formula  symmetry  method  remark  energy of mixing ΔE$_{mix}$ (reference states: WAu$_5$ and MoAu$_5$, both in space group Cmmm) [meV/atom]
MoWAu$_{10}$  C2/m, no. 12  r2SCAN  doubtful: the cells may be in different spin or electronic states, so their differences needn't come from the stated change  -10.74